Compound & Symmetry & System & Method & Remark & Result \\
\hline
free-standing wz-ZnO(0001) (bulk space group P6_3mc, thickness of 6 cation layers) & - & 2×2 lateral supercell (A = 36 Å²), F⁻ anions added on the positive polar face and H⁺ cations on the negative one, 1 per face & r2SCAN+rVV10 & not checked against measurements & average metal–fluorine bond distance for F bonded to 3 cations at the positively poled surface 2.18 Å; mean net Bader charge of F coordinated to 3 metal atoms at the positive polar face -0.79 e; average metal–oxygen bond distance for O bonded to 4 cations at the positively poled surface 1.97 Å; mean net Bader charge of O coordinated to 4 metal atoms at the positive polar face -1.26 e \\
ferroelectric lithium tantalate & R3c & Cu at the Ta position & r2SCAN with HSE06 band edges & a further charge may be stable; this method missed its lab check & lowest thermodynamically stable charge state -4 e \\